## ordered Hf$_{0.5}$Zr$_{0.5}$Se$_{0.5}$S$_{2.5}$ (space group Pm, no. 6)
optPBE-vdW results
energy of formation: -1.3 eV per atom

## ZrCo$_2$Sb (space group P6$_3$/mmc, no. 194)
r²SCAN results
density: 8.872 g/cm³
mean distance to the nearest neighbour: 2.570 Å
lattice constant a: 4.156 Å
lattice constant c: 8.279 Å
mean distance from the Co site to its 11 nearest neighbours: 2.701 Å

## L12 ScIr$_3$, under 2 GPa
HISS+SOC results
bulk modulus: 290 GPa

## Ti$_2$NiZn$_5$ (space group I4/mmm, no. 139)
r2SCAN+rVV10 results
density of states within about 0.2 eV of the Fermi level: 0.653 states/eV per atom

## PbZrN$_2$ (space group R-3m, no. 166)
PBEsol results
elastic constant C33: 318.7 GPa
elastic constant C44: 77.85 GPa
Poisson's ratio (Hill average): 0.246
longitudinal speed of sound in a polycrystal: 5.578 km/s
transverse speed of sound in a polycrystal: 3.237 km/s
elastic Debye temperature: 438.6 K

## VPbO2 (space group R-3m)
LDA results
net moment: 0.4 μB per atom

## ZnNi$_5$ (space group Cmmm, no. 65), [100] axis strained uniaxially by -1.5%
PBEsol results
longest distance from Ni to its first shell of neighbours: 2.508 Å
mean transverse strain: 0.588 %

## NbOBrI$_2$ (space group C2/m, no. 12), under 4 GPa
HSE06+D3 results
lattice constant a: 13.14 Å
lattice constant b: 3.793 Å
lattice constant c: 11.54 Å
density: 5.732 g/cm³
mean distance to the nearest neighbour: 2.338 Å
shortest distance from Nb to its first shell of neighbours: 1.902 Å

## Mg$_3$Y$_4$Ga (space group P4/mmm, no. 123), biaxial ε$_∥$ = +3%, (001) plane
r²SCAN results
lattice constant a: 3.840 Å
lattice constant c: 14.62 Å
density: 3.838 g/cm³
mean distance to the nearest neighbour: 3.251 Å
shortest distance from Mg to its first shell of neighbours: 3.287 Å
longest distance from Mg to its first shell of neighbours: 3.840 Å

## VMo$_2$Mn$_6$Si$_3$ (space group C2/m, no. 12)
PBEsol results
remark: without LO-TO splitting
top optical phonon: 377 cm⁻¹

## Re$_3$Ir (space group Pm-3m, no. 221), biaxial ε$_∥$ = +1%, (001) plane
SCAN results
density of states within about 0.2 eV of the Fermi level: 0.670 states/eV per atom
mean Fermi velocity: 6.049 10⁵ m/s
energy relative to the unstrained cell: 4.673 meV/atom
mean in-plane stress, positive in tension: 5.658 GPa

## LiGaSnSe$_4$ (space group C2, no. 5)
HSE06 results
volume: 27 Å³ per atom